When grain boundary self-diffusion along the (10-11)[1-210] symmetric tilt boundary in hcp Ti is calculated with RPBE (remark: the same calculation in r2SCAN missed its lab check), the E_f(Ti_i) is 1.94 eV.
When the reaction N-H* + MoO2Cl2 → N-MoO2Cl* + HCl at a full inhibitor layer of CF3C2H4SH (bound by CF3C2H4SH + NH2* → C3H4SF3* + NH3; 3.4 per nm²) on a-Si3N4 with 4.3 NH2/nm² and 4.3 NH/nm² (1.16 nm² cell, gas at 10 Pa) is calculated with transition-state theory on rev-vdW-DF2//r2SCAN+rVV10 (remark: not checked against measurements; an unconfirmed saddle; its edge-sharing tetrahedra may be unusually reactive; one patch of a glass that a learned potential made; the separated products may be too high; the slab has a lower form; with estimated vibrations), the lg(r_net / s⁻¹) per site, competing pathways excluded, T = 250 °C is -11.4, the lg(r_net / s⁻¹) per site, competing pathways excluded, T = 400 °C is -8.9 and the lg(r_net / s⁻¹) per site, competing pathways excluded, T = 550 °C is -7.3.
We ran DD-r2SCAN on a Li(Zn)-F(O) pair in zincite (ZnO) (in its lowest form at each charge) (remark: not checked against measurements) and found that its lowest eigenvalue of the elastic dipole tensor in charge state 0 (positive for lattice expansion) is -0.5 eV, its middle principal value of the elastic dipole tensor P_ij at q = 0 (positive = expands the crystal) is 0.0 eV and its highest principal component of the elastic dipole tensor, P_max (charge state 0, positive for expansion of the host) is 0.8 eV.
We ran transition-state theory on r2SCAN+rVV10 on the reaction O-H* + HfCl4 → O-HfCl3* + HCl at a full inhibitor layer of (dimethylamino)trimethylsilane (bound by SiMe3(NMe2) + H* → SiC3H9* + C2H7N; 2.5 per nm²) on non-crystalline HfO2 with 6.7 surface OH groups per square nanometer (1.19 nm² cell, gas at 10 Pa) (remark: not checked against measurements; one patch of a glass that a learned potential made; with estimated vibrations) and found that its E_a(from adsorbed state, 250 °C) in the Arrhenius rate law is 0.97 eV, its lg(A/s⁻¹) for the forward reaction of the adsorbed reactant, T = 250 °C is 13.1, its common logarithm of the forward reaction rate coefficient (per second, from the adsorbed state) at 250 °C is 3.7, its decadic logarithm of the reverse reaction rate constant, k in s⁻¹, at 250 °C is 8.4 and its log10 of the reaction probability per surface collision at 250 °C is -3.0.
When gaseous TaF3Cl2 (name: dichlorotrifluorotantalum) is calculated with ωB97X-D3(BJ), the smallest tantalum–fluorine internuclear separation (central atom to ligand) is 1.850 angstrom, the largest Ta–F separation between centre and ligand is 1.877 angstrom, the Ta–Cl distance (center to ligand) is 2.270 angstrom, the bond angle ∠(Cl–Ta–Cl) is 117 deg, the smallest ∠(Cl–Ta–F) is 91 deg and the largest angle subtended at Ta by Cl and F is 121 deg.
We ran ωB97M-V/SMD//B3LYP-D4 with no outer waters on the aqueous conversion of [Pt(C6H5N3)(OH)(H2O)2]⁺ (square planar, singlet, ligand bound by 1 ring N, protonated at ring N) to [Pt(C6H4N3)(H2O)3]⁺ (square planar, singlet, ligand bound by 1 ring N) (balanced by liquid water; ligand, in any protonation state: benzotriazole) (remark: not checked against measurements) and found that its standard Gibbs energy change at 25 °C is 10.8 kJ/mol.
We ran optB86b-vdW on r2SCAN geometries on vacancy-mediated migration of Ru in VN [P-6m2, #187] (on N's site, paired with a vacancy of N) (remark: not checked against measurements; the host rearranges differently round the pair and the lone vacancy) and found that its impurity–vacancy binding energy (positive if attractive) is 1.54 eV.
We ran r2SCAN on an O atom (neighbours Ga at 1.80 Å (which has 4 O), Ga at 1.81 Å (3 O); 3.43 Å from the defect) at an O vacancy holding one H (charge 0; as H on metal; the missing O was bonded to 1 Ga and 3 Zn; nearest metals Zn at 1.7 Å, Zn at 2.0 Å, Ga at 2.2 Å, Zn at 2.7 Å and Ga at 3.3 Å) in amorphous Ga-Zn mixed oxide with a molar Ga-to-Zn ratio of 1:1 (remark: not checked against measurements; a learned potential made the glass; this form is never the stable one in HSE06) and found that its A_iso(¹⁷O) is -35.4 MHz, its smallest-magnitude principal value of the ¹⁷O hyperfine tensor is -15.5 MHz, its principal ¹⁷O hyperfine coupling constant of intermediate magnitude is -16.2 MHz and its ¹⁷O hyperfine tensor eigenvalue of greatest magnitude is -74.7 MHz.
When the gas-phase dissociation Ta(OEt)5⁺ → Ta(OEt)4⁺ + OEt is calculated with ωB97M-V//ωB97X-D3(BJ) (remark: not checked against measurements; a structure keeps a stray imaginary mode), the ΔE_diss(0 K) is 0.70 eV.
We ran r2SCAN on monoclinic ZrO2 of space group P21/c doped with La (6.25% of cation sites) and Al (6.25% of cation sites), compensated by vacancies on 3.12% of O sites (stress-free, one quasi-random Zr28La2Al2O62 cell) (remark: not checked against measurements) and found that its mean optical dielectric constant is 4.71.
When a short-circuited SrRuO3/PbTiO3/SrRuO3 (001) capacitor with a tetragonal P4mm film and SrO-terminated electrodes (17 cation planes thick, ending in TiO2, at -2% biaxial strain, cubic perovskite SrRuO3 strained to fit the film, abrupt single-domain model) is calculated with HSE06 band edges on the r2SCAN+rVV10 line-up (remark: this method missed its lab check; sensitive to spin; carriers spilled into the film in r2SCAN+rVV10, so barriers and fields reflect a pinned band edge, not the interface), the n-type SBH (polarization away from the interface) is 2.35 eV, the Φ_n (P pointing toward the interface) is 0.01 eV, the hole barrier Φ_h at the interface with negative bound polarization charge is 0.53 eV and the hole Schottky barrier height with polarization pointing toward the interface is 2.87 eV.
When the reaction GaH(g) + H* → GaH2* (insertion in a surface bond) at a surface Ga atom on H-covered GaN(0001) (H on three top atoms in four, 1.05 nm² cell) is calculated with r2SCAN+rVV10 (remark: not checked against measurements), the adsorption energy prior to reaction, negative for binding is -2.60 eV and the product energy referenced to the separated reactants is -2.52 eV.
We ran RPBE ΔSCF on r2SCAN+rVV10 geometries on a surface Cu atom (bonded to 9 Cu, and to F of the adsorbate; level with the adsorbate-free surface's top heavy atom; one of 6 alike) beside reacted XeF2 (split into Xe (with no bond to the surface) and 2 × F (on Cu)) on clean Cu(111) (coverage 1.14 per nm²) (remark: its lab check passed, but had no case like this; other products may be lower) and found that its Cu 2p3/2 core-level binding energy relative to E_F (calibrated against one experimental peak) is 932.37 eV and its Cu 2p3/2 binding energy shift relative to the substrate peak is -0.44 eV.
We ran PBE0-D3(BJ)//ωB97X-D3(BJ) on the gas-phase dissociative electron attachment e⁻ + 1-C4H8 → CH3CH2CHCH⁻ + H (parent molecule: 1-butene) (remark: not checked against measurements) and found that its 0 K thermochemical threshold energy is 3.98 eV.
We ran HSE06-D3(BJ)//r2SCAN+rVV10 with a ωB97M-V cluster correction on the etch step (*Ge)(*GeH)(*Si)Si(OH) + HBr(g) → (*Ge)(*GeH)SiBr(OH) + *SiH (HBr breaking the Si-Si back bond) on (100) surface of Si0.5Ge0.5 whose dimers each carry OH on silicon and H on germanium, on alternate sides of the row (at the Si that starts bonded to O at 1.66, Si at 2.36, Ge at 2.40 and Ge at 2.47 Å, whose 2.36 Å bond breaks, 1.22 nm² cell) (remark: not checked against measurements; one random arrangement of the alloy) and found that its pre-reaction adsorption energy (negative = favorable) is -0.46 eV.
When the Cd + Bi system (two neutral atoms in free space) (lowest electronic state found, the interaction energy over the bare nuclei's repulsion) is calculated with scalar-relativistic r2SCAN (remark: not checked against measurements), the screening function at r = 0.9 Å is 0.00855, the screening function at r = 1 Å is 0.00608 and the screening function at r = 1.1 Å is 0.00432.
We ran TASK on extra H atom at an interstitial site near the amorphous HfO2/amorphous Al2O3 interface (4.5 Å into the amorphous HfO2 from interface 2, bonded to 1 O at charge +1, bonded to 2 Hf at charge -1) (remark: one site in one model; a metastable level in HSE06; the H stays a proton, with its electrons on the stack's own atoms; the same calculation in HSE06 missed its lab check) and found that its +1/0 CTL referenced to the VBM of amorphous HfO2 is 4.47 eV.
When a surface Ru atom (bonded to H, 6 Al and 4 Ru; level with the adsorbate-free surface's top heavy atom; one of 2 alike) beside intact adsorbed Ti(NMe2)4 on clean (110) surface of RuAl (coverage 1.00 per nm²) is calculated with PBEsol ΔSCF on r2SCAN+rVV10 geometries (remark: its lab check passed, but had no case like this), the Ru 3d5/2 binding energy shift relative to the substrate peak is -0.12 eV.
We ran r2SCAN ΔSCF on an O atom (of a hydroxyl; neighbours Zn at 2.01 Å (which has 4 O), In at 2.22 Å (6 O), In at 2.37 Å (7 O); H at 0.967 Å; 0.97 Å from the defect) at interstitial H (charge +1; as a hydroxyl; nearest metals Zn at 2.3 Å, In at 2.6 Å, In at 2.7 Å, In at 2.9 Å and In at 2.9 Å) in non-crystalline In–Ga–Zn oxide with [In]:[Ga]:[Zn] = 2:1:1 (remark: a learned potential made the glass; without the cell's charged background, about 0.2 eV higher per unit of positive charge) and found that its oxygen 1s core-level binding energy minus its mean value in the film without defects is 1.77 eV.
We ran HSE06 on r2SCAN geometries on the intrinsic stacking fault (ISF) on (111) in InAs [F-43m, #216] (remark: the cell has little or no gap) and found that its potential energy offset for electrons across the fault, cation-face side minus anion-face side is 0.027 eV.
When an O atom (bonded to 3 In and 1 Zn; 3.86 Å from the defect) at interstitial H (charge -1; as a hydroxyl; nearest metals Zn at 2.5 Å, Zn at 2.5 Å, Zn at 2.6 Å, In at 2.6 Å and In at 2.6 Å) in amorphous In-Zn mixed oxide with a molar In-to-Zn ratio of 1:1 is calculated with r2SCAN (remark: not checked against measurements; a learned potential made the glass; metals trap two of the electrons, and in HSE06 such forms are almost never as stable as charge +1; without the cell's charged background, about 0.2 eV higher per unit of positive charge; with the core hole its sign may differ), the initial-state chemical shift of the O 1s binding energy from its mean in the defect-free film is -0.51 eV and the ΔE_B(O 1s, initial state) with respect to the same site in the defect-free cell is 0.10 eV.
When the gas-phase reaction Al(CH3CH(CH2)CH3)2(acac) → AlH(CH3CH(CH2)CH3)(acac) + CH3C(CH2)CH3 (acac: acetylacetonate) is calculated with r2SCAN+rVV10//PBE0-D3(BJ) (remark: the same calculation in ωB97M-V missed its lab check), the ΔH_r(T = 298 K) is 107.6 kJ/mol.
We ran CCSD(T)//ωB97X-D3(BJ) on the gas-phase dissociative ionization e⁻ + AuMe(C2H4) → Au(C2H4)⁺ + CH3 + 2 e⁻ (remark: not checked against measurements) and found that its 0 K thermochemical threshold energy is 10.11 eV.
When N(i) migration in Pd [Fm-3m, #225] (at the highest saddle for diffusion in three dimensions, N next to 3 Pd) is calculated with r2SCAN (remark: run without spin, though r2SCAN would give the crystal moments), the vibrational quantum of N for the lower of two modes orthogonal to the reaction coordinate (rigid host) is 79 meV and the higher N vibrational frequency ħω normal to the jump path in a rigid host lattice is 80 meV.
We ran r2SCAN on the point defect Se(O) in bixbyite In2O3 [Ia-3, #206] (neutral) and found that its shortest Se–In interatomic distance is 2.42 angstrom, its Se–In stretching force constant for the nearest In atom is 12.0 eV/Å², its Se–In distance (2nd to 3rd nearest In atoms) is 2.50 angstrom, its Se–In stretching force constant for the 2nd to 3rd nearest In atoms is 8.4 eV/Å², its separation between selenium and its 4th closest neighboring indium atom is 2.58 angstrom and its k_stretch(Se–In) for the 4th nearest In is 6.3 eV/Å².
We ran HSE06 on r2SCAN geometries on an O atom (bonded to 2 In and 2 Zn; 2.97 Å from the defect) at interstitial H (charge -1; as H on metal; nearest metals Zn at 1.6 Å, In at 2.3 Å, In at 2.5 Å, Zn at 2.8 Å and In at 3.1 Å) in amorphous In-Zn mixed oxide with a molar In-to-Zn ratio of 1:2 (remark: such values missed their lab check; a learned potential made the glass; the structure isn't a minimum in HSE06; usually not the lowest form at this charge; includes a lasting rearrangement of the glass) and found that its ¹⁷O C_Q is 3.35 MHz.
When Cl-covered NiAl(110) at a coverage of 17.3 Cl atoms/nm², starting from the clean surface (0.92 nm² cell) is calculated with r2SCAN+rVV10 (remark: a rebuilt layer, which a real surface needn't reach; from a provisional projection), the mean ICOHP per Cl–Al bond, added Cl with 1 Al neighbours is -7.30 eV and the ICOBI bond index of the Cl–Al bonds, averaged over added Cl with Al coordination number 1 is 0.92.
We ran r2SCAN on polar orthorhombic (space group No. 29) HfO2 co-substituted with Gd (6.25% of cation sites) and Sc (6.25% of cation sites) plus compensating O-site vacancies (3.12% of O sites) (stress-free, one quasi-random Hf28Gd2Sc2O62 cell) (remark: not checked against measurements) and found that its cell length a is 5.254 angstrom, its cell parameter b is 5.049 angstrom and its unit-cell parameter c is 5.105 angstrom.
When Cl bound to a monovacancy in Pt [Fm-3m, #225] (Cl next to 9 Pt, including the vacancy's formation, Cl taken from HCl with release of H2) is calculated with PBEsol on rescaled r2SCAN geometries (remark: not checked against measurements; run without spin, though r2SCAN would give the crystal moments), the solution energy E_sol excluding zero-point energy is 3.52 eV and the ΔE_sol (with r2SCAN ZPE correction) is 3.51 eV.
We ran r2SCAN on r2SCAN+rVV10 geometries on a surface Si atom (bonded to 3 Si, and to O of the adsorbate; level with the adsorbate-free surface's top heavy atom) beside reacted acetic acid (turned into C2H5O2 (with H from the slab, on Si)) on Si(110), with one H on each top Si atom (coverage 0.80 per nm²) (remark: other products may be lower) and found that its ground-state Bader charge of Si is 0.81 e and its q_Bader(Si) with the core hole (hole charge included) is -0.36 e.
When the gas-phase abstraction reaction of H atoms with SiH3N(CH3)2 to give SiH3N(CH2)(CH3) and H2 is calculated with ωB97X-D3(BJ), the length of the hydrogen–hydrogen bond formed in the second reaction product is 0.76 angstrom and the MBO of the newly formed H–H bond in the second product is 1.00.
We ran r2SCAN on an O vacancy holding one H in amorphous Ga-Zn oxide (Ga:Zn = 5:1) (charge +1, with H bonded to Ga at 1.74 Å, Ga at 1.78 Å, and 2.43 Å from the nearest O) (remark: a learned potential made the glass; this method's wavenumbers just missed their lab check) and found that its frequency of the highest harmonic H mode is 1474 cm⁻¹ and its Bader charge of H is -0.49 e.